With r2SCAN with HSE06 band edges, we obtain for Bi on Si's site in GeSi3 (space group P-4m2) (an ordered alloy, on the 2g site with 2 Si + 2 Ge neighbours at a mean 2.38 Å, in the growth that favours it most, with chemical potentials relative to the elements of 0 eV for Bi and 0 eV for Si) (remark: not checked against measurements) a formation energy in the +1 charge state with the Fermi level at the valence band maximum of 0.82 eV and a ΔH$_f$ (E$_F$ = E$_{VBM}$ + E$_g$/2) of 1.28 eV.
Calculations on the SiH(CH$_3$)$_3$/Ni(111) adsorption system with r2SCAN+rVV10//rev-vdW-DF2 (remark: the same calculation in rev-vdW-DF2 missed its lab check) yield an adsorption energy (negative values indicate binding) of -0.48 eV and a formation energy (gas-phase references: CH$_4$, SiH$_4$, H$_2$) of 0.25 eV.
With B2GP-PLYP-D3(BJ)//ωB97X-D3(BJ), we obtain for the gas-phase dissociative electron attachment e⁻ + 1-C4F8 → CF2CFCF2⁻ + CF3 (parent molecule: octafluoro-1-butene) (remark: not checked against measurements) a thermodynamic threshold energy at 0 K of 2.22 eV.
Calculations on dissociative ionization of gaseous HfCl$_4$(NH$_3$) into HfCl$_3$(NH$_3$) + Cl⁺ + 2 e⁻ by electron impact with B2GP-PLYP-D3(BJ)//ωB97X-D3(BJ) (remark: not checked against measurements) yield a thermodynamic threshold energy at 0 K of 18.12 eV.
With optB88-vdW//r2SCAN+rVV10, we obtain for the reaction Ru(EtCp)2 → C14H17Ru* + H* (by C-H scission; Ru(EtCp)2 = bis(ethylcyclopentadienyl)ruthenium) at a full inhibitor layer of methanesulfonic acid (bound by MeSO3H → CH3SO3* + ½ H2; 5.7 per nm²), less one molecule per cell, on bare Ru(0001) (1.57 nm² cell) (remark: not checked against measurements) an apparent barrier (transition state vs. separated reactants) of 0.75 eV, an activation barrier from the adsorbed state of 1.77 eV, a change in transition-state energy due to the inhibitor (inhibited − uninhibited, most favorable site on each) of 2.43 eV and a ΔE$_{rxn}$ (separated reactants → adsorbed products) of 0.72 eV.
Calculations on an O atom (in C10H14IrO4; bonded to C and Ir; one of 4 alike) of the adsorbed product of the step N-H* + Ir(acac)3 → N-Ir(acac)2* + Hacac on β-Si$_3$N$_4$(0001) slab terminated by 6.0 NH$_2$ and 6.0 NH per square nanometer of surface (coverage 0.67 per nm²) with r2SCAN on r2SCAN+rVV10 geometries (remark: the product may have lower forms; less sure, as electrons probably drifted into a level that the hole pulls down) yield a q$_{Bader}$(O) with the core hole (hole charge included) of -0.70 e and a Bader electron gain ΔN of the adsorbate in response to core ionization (overestimates the transferred charge) of 0.18.
With r²SCAN, we obtain for a Cr interstitial defect in cobalt disilicide (space group Fm-3m, no. 225) (remark: not checked against measurements) an E$_f$ − E$_f$,min for Cr sites, Co-rich limit bounded by zero native defect formation energy of 0.00 eV, an E$_f$ − E$_f$,min for Cr sites, Si-rich limit bounded by zero native defect formation energy of 0.00 eV and a formation energy relative to the most stable Cr site, at the midpoint of the chemical potential range of 0.00 eV.
Calculations on an O vacancy in monoclinic gallium sesquioxide (on the O site with 4 Ga neighbours at a mean 2.01 Å, net spin 0 μB at charge +2 and 1 μB at charge +1, in a metastable form at charge +1) with HISS (remark: one charge is never the lowest (negative U); such values missed their lab check) yield an optical ionization energy (vertical) for electron detrapping from charge +1 of 1.96 eV.
Calculations on the C–Sc complex (C$_{\mathrm{O}}$–Sc$_{\mathrm{Hf}}$) in m-hafnium(IV) oxide (charge +3, at a 3-fold site of O, C1 symmetry, atom: the defect's C, with 2 O, 2 Hf and 1 Sc as neighbours) with r²SCAN yield an Einstein wavenumber ν̃_E in the stiffest direction with the remaining atoms held fixed of 1057 1/cm, a single-atom vibrational frequency along the axis of intermediate stiffness with all other atoms frozen of 832 1/cm and a lowest vibrational wavenumber from the single-atom partial Hessian (all other atoms frozen) of 574 1/cm.
Calculations on the gas-phase dissociation TiOI → TiO + I with r2SCAN-D4//ωB97X-D3(BJ) (remark: not checked against measurements) yield a bond dissociation energy at 0 K of 3.21 eV.
Calculations on the reaction SiH4(g) + Cl* → H* + SiH3Cl(g) (exchange with a surface group; the two bonds swap partners) at a surface Si atom on Cl-covered Si(001)-2×1, strained by −3.0% in its plane (2.22 nm² cell) with transition-state theory on HSE06-D3(BJ)//r2SCAN+rVV10 (remark: not checked against measurements) yield a log10 r (r in s⁻¹ per free site), from the gas phase at 1 Torr and 400 °C of -8.6, a log10 r (r in s⁻¹ per free site), from the gas phase at 1 Torr and 600 °C of -5.9, a log10 r (r in s⁻¹ per free site), from the gas phase at 1 Torr and 800 °C of -4.2 and a log10 r (r in s⁻¹ per free site), from the gas phase at 1 Torr and 1000 °C of -3.0.
Calculations on the reaction Ru(chd)(CO)2* → Ru(chd)(CO)* + CO* on Ru/Si-terminated CsCl-type RuSi(110) (chd: 1,3-cyclohexadiene) with r2SCAN+rVV10//rev-vdW-DF2 (remark: this method puts whole depositions too far uphill) yield an energy of reaction with all species adsorbed separately of -0.45 eV.